Compound & Case & Theory & Remark & Electronic energy of the post-reactive complex measured from the reactants at infinite separation [kJ/mol] \\
\hline
Si nitride Si-N bond cleavage by H2PO4⁻ (Si(NHSiH3)F2-NHSiH3 cluster, aqueous phase) & 3 further explicit waters, etchant at 1 mol/L, associative path & ωB97M-V/SMD//B3LYP-D4 & this method missed its lab check & -105.3 \\
the aqueous cleavage of the Ge-Ge bond of Ge(OH)2-Ge on an edge of a ten-atom cage cut from germanium and capped with H, as on a (100) face (a cluster model of germanium) by HF2⁻ & 3 further explicit waters, etchant at 1 mol/L, associative path & ωB97M-V/SMD//B3LYP-D4 & this method missed its lab check & -44.1 \\
the aqueous cleavage of the Si-O bond of Si(OH)2-O in the ring Si(OH)2O(SiH2O)3 (a cluster model of SiO2) by H3PO4 with H3O⁺ & 3 further explicit waters, etchant at 1 mol/L, its parts already together, associative path & ωB97M-V/SMD//B3LYP-D4 & this method missed its lab check & -41.7 \\
combined attack of H3PO4 and H3O⁺ on a Si(OSiH3)2F-OSiH3 cluster representing SiO2 with Si–O bond rupture in aqueous medium & 3 further explicit waters, etchant at 1 mol/L, its parts already together, associative path & ωB97M-V/SMD//B3LYP-D4 & this method missed its lab check & -34.4 \\
aqueous-phase F⁻ + SiH3-SiH3 step cleaving the Si-Si bond (cluster representation of silicon) & 2 further explicit waters, etchant at 1 mol/L, associative path & ωB97M-V/SMD//B3LYP-D4 & this method missed its lab check & -99.9 \\
aqueous cleavage of the Si-O bond of SiF-O at a corner of the prism Si6O9, on the edge between its two triangles, whose other corners bear H (a cluster model of SiO2) by F⁻ & 3 further explicit waters, etchant at 1 mol/L, associative path & ωB97M-V/SMD//B3LYP-D4 & this method missed its lab check & -82.0 \\